Simulation summary

the reaction Ti(N(CH3)2)2Cl2* → Ti(CH3NCH2)(N(CH3)2)Cl2* + H* on Al-terminated γ-TiAl(110) precovered with 3.7 CH3CH(CH2)CH3 per nm², 1.37 nm² cell / harmonic transition-state theory on rev-vdW-DF2 (remark: this method missed its lab check on clean surfaces' barriers; the barrier may be too high, as the path starts above the reactants' lowest state; the surface itself rearranges; the layer rearranges into a higher form than its reference, and a lower one may exist; may include a further rebuilding of the surface; may be too fast, as any rise to the separated fragments isn't counted) / log10 of the reaction probability per collision from the gas (300 °C, if the layer doesn't block it): -18.2
amorphous multicomponent oxide with In, Ga and Zn cations in a mole ratio of 2:1:1, O atom (neighbours Ga at 1.85 Å (which has 4 O), Zn at 1.91 Å (4 O), In at 2.23 Å (5 O), In at 2.24 Å (6 O); 3.13 Å from the defect) at an O vacancy (charge +2; the missing O was bonded to 1 In and 2 Ga; nearest metals Ga at 1.7 Å, Ga at 2.2 Å, In at 2.3 Å, Zn at 3.1 Å and In at 3.3 Å) / LAK on r²SCAN geometries (remark: such values missed their lab check; a learned potential made the glass; includes a lasting rearrangement of the glass; the sign means little, as η is near 1) / quadrupole coupling C_Q of ¹⁷O: 0.90 MHz / field-gradient asymmetry η: 0.99
bare Ti(0001), C atom (in C6H5CoO; bonded to H, 2 C and Co, and to Ti of the surface) of the adsorbed product of the step CoCp(CO)2 → Co(C5H5)(CO)* + CO*, coverage 0.84 per nm² / r²SCAN ΔSCF on r²SCAN+rVV10 geometries (remark: its lab check passed, but had no case like this; the product may have lower forms) / core-level C 1s binding energy (from the Fermi level, calibrated to one measured line): 284.85 eV
α-gallium nitride, Mg_Ga–Mn_Ga complex, charge +1, spin 1, about Cs symmetry, nucleus: Mg with 4 N at 2.02 to 2.14 Å, part of the defect, 3.19 Å from the atom with the most spin / HSE06 hybrid DFT (remark: the isotropic part lacks core polarization) / principal ²⁵Mg hyperfine value (smallest in size): -0.90 MHz / principal ²⁵Mg hyperfine value (middle in size): -0.92 MHz / principal ²⁵Mg hyperfine value (largest in size): -1.46 MHz